Calculated properties

[r²SCAN+rVV10//rev-vdW-DF2] Mo((CH3)3CN)2Cl2 adsorbed on Mo(110) precovered with 9.1 CO per nm², 1.75 nm² cell (remark: the same calculation in rev-vdW-DF2 missed its lab check on clean surfaces; the surface itself rearranges; the layer rearranges into a higher form than its reference, and a lower one may exist; it may split as it lands; a ligand has nearly left the adsorbed molecule): ΔE_ads (negative for stable adsorption) = -3.12 eV
[rev-vdW-DF2//r²SCAN+rVV10] NH2 adsorbed on α-cristobalite SiO2(101) with 4.9 OCH3 per nm², coverage 0.61 per nm², intact (remark: not checked against measurements; at best metastable, as a reacted form is lower in r2SCAN+rVV10): binding energy to the surface (negative if bound) = -0.26 eV
[RPBE-D3//r²SCAN+rVV10] W(NtBu)2(NMe2)2 adsorbed on amorphous Al2O3 with 7.2 F per nm², coverage 0.45 per nm², intact (remark: not checked against measurements; one small patch, and a learned potential made the glass; the surface is metastable, as it has a lower form): binding energy to the surface (negative if bound) = -1.99 eV
[r²SCAN+rVV10//rev-vdW-DF2] MoOBr adsorbed on Si-terminated Mo3Si(110) precovered with 8.9 O per nm², 1.35 nm² cell (remark: the same calculation in rev-vdW-DF2 missed its lab check on clean surfaces; the surface itself rearranges; the layer has a lower arrangement that the search missed): ΔE_ads (negative for stable adsorption) = -4.94 eV
[r²SCAN+rVV10//rev-vdW-DF2] O3* on Ru(0001) bearing 3.1 pre-adsorbed N,N′-dimethylacetamidinate (Me-amd) ligands per nm², 1.59 nm² cell, Me-amd: N,N'-dimethylacetamidinate (remark: the same calculation in rev-vdW-DF2 missed its lab check on clean surfaces; includes a transfer of charge that depends on the cell, and is probably overstated; an adsorbed state may be short-lived; only a state on top of the layer, and a chemisorbed one may have been missed; it may split as it lands): ΔE_ads (negative for stable adsorption) = -1.94 eV
[optB88-vdW//rev-vdW-DF2] WOCl3 adsorbed on Si-terminated tetragonal WSi2(112) precovered with 12.1 O per nm², 1.24 nm² cell (remark: the same calculation in rev-vdW-DF2 missed its lab check on clean surfaces; the surface itself rearranges; the layer rearranges into a higher form than its reference, and a lower one may exist; an adsorbed state may be short-lived; may include a further rebuilding of the surface): ΔE_ads (negative for stable adsorption) = -0.53 eV, E_ads − E_ads(clean surface), positive if weaker = 2.51 eV
[optB88-vdW//rev-vdW-DF2] TiCpCl3 adsorbed on Al-terminated γ-TiAl(110) precovered with 7.3 Cl per nm², 1.37 nm² cell (remark: the same calculation in rev-vdW-DF2 missed its lab check on clean surfaces; the surface itself rearranges; the layer rearranges into a lower form than its reference; the search may have missed a lower arrangement of the layer; may include a further rebuilding of the surface; the layer is metastable): ΔE_ads (negative for stable adsorption) = -1.28 eV, E_ads − E_ads(clean surface), positive if weaker = -0.21 eV
[RPBE//rev-vdW-DF2] SiHCl3 adsorbed on Si-terminated ZrSi2(021) (axes c < a < b) (remark: the same calculation in rev-vdW-DF2 missed its lab check): ΔE_ads (negative for stable adsorption) = 0.29 eV, E_f [HCl(g)/SiH4(g)/H2(g) reference] = -1.85 eV